Calculated properties

Task: estimate the r²SCAN result for P on In's site next to Sn on In's site in zinc-blende InP (F-43m) (charge +1, Cs symmetry, local vibrational mode: the highest of 11).
Answer: mode kinetic energy fraction on the defect P 0.52, fraction of the mode's kinetic energy on one P atom 2.26 Å from the defect P (largest among 3 such atoms) 0.26, mode kinetic energy fraction on the 2nd largest contributor of the 3 P neighbors 2.26 Å from the defect's P 0.14, fraction of the mode's kinetic energy on one P atom 2.26 Å from the defect P (3rd largest among 3 such atoms) 0.05 and angle of the mode eigenvector to a ⟨110⟩ axis at the defect's phosphorus atom 16 °

Q: What does r²SCAN give for the Sc_Ga–Be_i complex in GaN (gallium nitride) (charge +2, Cs symmetry, local vibrational mode: the 3rd highest of 7, mostly of atoms other than the defect's Be, in a phonon gap)?
A: The normalized kinetic energy distribution (KED) weight in the mode for a neighboring N atom 1.67 Å away from the defect's Be is 0.34, the normalized kinetic energy distribution (KED) weight in the mode for a neighboring N atom 1.63 Å away from the defect's Be is 0.32 and the normalized kinetic energy distribution (KED) weight in the mode for a neighboring N atom 1.68 Å away from the defect's Be is 0.07.

Q: What does r²SCAN give for the As_Ga–Si_Ga complex in GaAs (gallium arsenide) (charge +1, Cs symmetry, local vibrational mode: the 2nd highest of 3) (remark: the cell may be too small)?
A: The mode kinetic energy fraction on the defect Si is 0.81, the normalized kinetic energy distribution (KED) weight in the mode for a neighboring As atom 2.37 Å away from the defect's Si is 0.11, the fractional contribution to the mode's kinetic energy from the larger contributor of 2 arsenic atoms 2.40 Å from the defect's silicon is 0.03, the kinetic energy distribution (KED) fraction for the more weakly contributing of 2 As atoms located 2.40 Å from the defect Si is 0.03 and the angle of the mode eigenvector to a ⟨100⟩ axis at the defect's silicon atom is 26 °.

Task: estimate the r²SCAN result for the V_Ga–H_i complex in GaP (gallium phosphide) (charge -2, C3v symmetry, local vibrational mode: the 3rd highest of 3, mostly of atoms other than the defect's H, in a phonon gap).
Answer: fraction of the mode's kinetic energy on a P atom 1.42 Å from the defect's H atom 0.45, squared amplitude of the normalised mass-weighted eigenvector on a nearby Ga atom (highest value among 3 such atoms) 0.12, modal KE fraction (nearby Ga, 2nd highest value of 3) 0.11 and squared amplitude of the normalized mass-weighted eigenvector on a nearby Ga atom (3rd largest value among 3 such atoms) 0.11